{"formula": "SrN₆", "sg": "Fddd, no. 70", "xc": "r2SCAN meta-GGA", "lowest optical phonon at the zone centre (negative if imaginary) [cm⁻¹]": 56.89}
{"formula": "In₂SnS", "sg": "I-42d, no. 122", "case": "(001) biaxial strain, ε = -1.5%", "xc": "r2SCAN meta-GGA", "lowest optical phonon at the zone centre (negative if imaginary) [cm⁻¹]": 41.22}
{"formula": "Ti₂Ru₃Ga", "sg": "P4/mmm, no. 123", "xc": "MACE-MPA-0 (machine-learned potential)", "lowest optical phonon at the zone centre (negative if imaginary) [cm⁻¹]": 111.6}
{"formula": "CoSnO₂", "sg": "P6₃/mmc, no. 194", "xc": "r2SCAN meta-GGA", "lowest optical phonon at the zone centre (negative if imaginary) [cm⁻¹]": 38.23}
{"formula": "CdHg₅S₂Se₄", "sg": "P1, no. 1", "case": "(001) biaxial strain, ε = +1%", "xc": "DFT (PBEsol)", "lowest optical phonon at the zone centre (negative if imaginary) [cm⁻¹]": 22.60}
{"formula": "ordered In₀.₅Ga₀.₂₅Al₀.₂₅Se", "sg": "C2, no. 5", "case": "(001) biaxial strain, ε = +1.5%", "xc": "r2SCAN meta-GGA", "lowest optical phonon at the zone centre (negative if imaginary) [cm⁻¹]": 23.33, "mean electronic relative permittivity": 8.250, "long-wavelength refractive index (mean over directions)": 2.872}
{"formula": "ordered Ca₀.₂Ba₀.₈Se₀.₆S₀.₄", "sg": "Cm, no. 8", "xc": "PET-OMat-S (machine-learned potential)", "lowest optical phonon at the zone centre (negative if imaginary) [cm⁻¹]": -84.92}
{"formula": "Al₂WO₆", "sg": "P-31m, no. 162", "xc": "r2SCAN+D3(BJ)-ATM", "lowest optical phonon at the zone centre (negative if imaginary) [cm⁻¹]": 265.7, "mean electronic relative permittivity": 4.833, "long-wavelength refractive index (mean over directions)": 2.198, "birefringence (extraordinary less ordinary index)": 0.157}